an independent-particle absorption spectrum (r2SCAN+rVV10, shifted to HSE06's gap) predicts that InGaS3 in Cmc2_1 has an optical anisotropy Δn (589 nm) of 0.103, a 589 nm refractive index of 2.61 and a theoretical absorption onset relative to the band gap of 0.21 eV.
an independent-particle absorption spectrum (r2SCAN+rVV10, shifted to HSE06's gap) gives CsZnSb in P63/mmc an optical anisotropy Δn (589 nm) of 1.017, a 589 nm refractive index of 3.21 and a theoretical absorption onset relative to the band gap of 0.13 eV.
an independent-particle absorption spectrum (r2SCAN, shifted to HSE06's gap) gives TiO(SO4) in Pnma an optical anisotropy Δn (589 nm) of 0.161, a 589 nm refractive index of 1.92 and a theoretical absorption onset relative to the band gap of 0.02 eV.
an independent-particle absorption spectrum (r2SCAN+rVV10, shifted to HSE06's gap) predicts that KScO2 in R-3m has an optical anisotropy Δn (589 nm) of 0.087, a 589 nm refractive index of 1.88 and a theoretical absorption onset relative to the band gap of 0.53 eV.
an independent-particle absorption spectrum (r2SCAN, shifted to HSE06's gap) gives K3NbS4 in I-43m an optical anisotropy Δn (589 nm) of 0.000, a 589 nm refractive index of 2.20 and a theoretical absorption onset relative to the band gap of 0.00 eV.
an independent-particle absorption spectrum (r2SCAN+rVV10, shifted to HSE06's gap) predicts that RbAgBr2 in Cmcm has an optical anisotropy Δn (589 nm) of 0.041, a 589 nm refractive index of 1.87 and a theoretical absorption onset relative to the band gap of 0.17 eV.
an independent-particle absorption spectrum (r2SCAN+rVV10, shifted to HSE06's gap) predicts that LaSi2P6 in Cmc2_1 has an optical anisotropy Δn (589 nm) of 0.219, a 589 nm refractive index of 3.88 and a theoretical absorption onset relative to the band gap of 0.08 eV.
an independent-particle absorption spectrum (r2SCAN, shifted to HSE06's gap) gives Ba3Ti3O6(BO3)2 in P31m an optical anisotropy Δn (589 nm) of 0.102, a 589 nm refractive index of 2.06 and a theoretical absorption onset relative to the band gap of 0.45 eV.